DFT results

Calculations on tetragonal CrCo4(110) surface (space group I4/m) (3.9 Å slab) with DFT (r2SCAN) yield a density of electronic states g(E) within roughly 0.2 eV on either side of the Fermi level of 0.815 states/eV per atom, a spin polarization near E_F of 1.33 % and a maximum local spin moment of 2.307 μB.

With hybrid DFT (HSE06), we obtain for orthorhombic HfGeSi2O8(010) surface (space group Cmm2) (9.5 Å slab) an average nearest-neighbour interatomic distance of 1.770 Å, a distance between the top and bottom atomic planes of the slab of 8.685 Å and a minimum nearest-neighbour distance of 1.677 Å.

Calculations on the (110) surface of Zr4RuRh (space group P4/mmm) (9.3 Å film) with rMS-RPBEl yield a calculated E_g of 0.00 eV.

Calculations on tetragonal Rb2TiCl4Br2 (space group I4/mmm) with MS-PBEl (remark: doubtful: it includes the strain energy of another functional's geometry) yield a ΔH_f of -1.75 eV/atom.

Calculations on a neutral Zr vacancy (site 3 of 3) in Hf3Zr3C2N4 (space group P3m1) (36-atom cell, from the pure elements) with hybrid DFT (HSE06) (remark: doubtful: it includes the strain energy of another functional's geometry) yield a formation energy E_f of 5.14 eV.

Calculations on a neutral O vacancy (next to 2 Bi and 1 Pt) in NiPtBi2O8 (space group P2/m) (24-atom cell) with DFT (r2SCAN) yield a mean radial displacement of the defect's first coordination shell (positive outward) of -0.056 Å and a maximum displacement of a host atom from its unrelaxed position of 0.139 Å.

With PET-OMAD-S (machine-learned potential), we obtain for As substituting for Sb in RbKNaSb (space group P-3m1) (1 in 8) a substitution energy E_sub of 0.36 eV.

With rVV10, we obtain for a neutral vacant Mo site (Va_Mo) (site 3 of 3) in trigonal Mo3VS5Se3 (space group P3m1) (36-atom supercell, referenced to the pure elements) a formation energy E_f of 5.04 eV.

With DFT-PBEsol, we obtain for rhombohedral Zr6InC(11-20) surface (space group R-3) (8.5 Å slab) a density of electronic states g(E) within roughly 0.2 eV on either side of the Fermi level of 1.131 states/eV per atom.

Calculations on F substituting for O (site 3 of 3) in Ca3SiO5 (space group P63mc) (1 in 20) with DFT (r2SCAN) yield a calculated largest energy gap near the Fermi level of 2.072 eV and a calculated highest occupied to lowest unoccupied eigenvalue gap of 0.869 eV.

Calculations on monoclinic Cd6ZnSe3Te4 (space group Cm) with SG4 (remark: doubtful: it includes the strain energy of another functional's geometry) yield a ΔH_f of -0.41 eV/atom.

Calculations on an O dopant on a Cl site (OCl) (next to 1 Mn) in tetragonal Rb2MnCl4 (space group I4/mmm) (site fraction 1/16) with r2SCAN+rVV10 yield a calculated largest energy gap near the Fermi level of 1.575 eV and a calculated highest occupied to lowest unoccupied eigenvalue gap of 1.575 eV.

Calculations on tetragonal Ti3Ru(110) surface (space group P4/mmm) (6.4 Å slab) with HSE03 yield a work function of 4.25 eV.

With hybrid DFT (HSE06), we obtain for W6Si3CN2 (space group P2) a calculated E_g of 0.00 eV.

With HSEsol, we obtain for Na2LaSbTe2S2 (space group P2/m) an orientationally averaged effective hole mass (harmonic average) of 0.432 m_0, a Hill shear modulus of 21.53 GPa, an isotropic Young's modulus in the Voigt–Reuss–Hill (VRH) scheme of 53.57 GPa, a highest Gamma-point phonon wavenumber of the calculated cell of 231.1 cm^-1, a Poisson's ratio (Hill) of 0.244 and a speed of sound (longitudinal, polycrystalline) of 3.731 km/s.

With PET-MAD-S 1.6 (machine-learned potential), we obtain for trigonal Nb4RuRhAl6 (space group P-3m1) a ΔH_f of -0.62 eV/atom.

Calculations on a (11-20)-oriented film of FePt2Au (about 8 Å thick, with silver in place of the outermost gold) with DFT (LDA) yield a calculated E_g of 0.00 eV.

Calculations on hexagonal Ta3S4 (space group P63/m) with PET-OMat-S (machine-learned potential) yield a compression modulus of 95 GPa.

Calculations on a neutral vacant O site (VO) (4-fold site) in tetragonal Sr2CrTaO6 (space group I4/m) (30-atom host supercell) with r2SCAN+rVV10 (remark: not the ground state) yield a calculated largest energy gap near the Fermi level of 0.462 eV and a calculated highest occupied to lowest unoccupied eigenvalue gap of 0.462 eV.

With r2SCAN+rVV10, we obtain for hexagonal MgSc2N (space group P63/mmc) a V/N of 17.7 Å³ per atom.

With HISS, we obtain for a Li dopant on a Zn site (LiZn) in hexagonal HfPdZn4 (space group P6/mmm) (site fraction 1/24) a density of electronic states g(E) within roughly 0.4 eV on either side of the Fermi level of 0.228 states/eV per atom.

With OFR2, we obtain for orthorhombic CrCo2 (space group Cmcm) a density of electronic states g(E) within roughly 0.2 eV on either side of the Fermi level of 1.129 states/eV per atom.

With hybrid DFT (HSE06), we obtain for the neutral Ti self-interstitial (Ti_i) in tetragonal ordered Zr0.25Ti0.75O2 (space group P-4m2) (48-atom host supercell) (remark: doubtful: the run may have ended in a false, metastable or unconverged electronic or spin state) a calculated largest energy gap near the Fermi level of 2.450 eV, a calculated highest occupied to lowest unoccupied eigenvalue gap of 0.000 eV, a net spin magnetization integrated over the cell of 0.500 μB and a maximum local spin moment of 0.554 μB.

Calculations on tetragonal RaZnPF(101) surface (space group P4/nmm) (7.6 Å slab) with hybrid DFT (HSE06) yield an average nearest-neighbour interatomic distance of 2.543 Å, a distance between the top and bottom atomic planes of the slab of 6.572 Å and a minimum nearest-neighbour distance of 2.358 Å.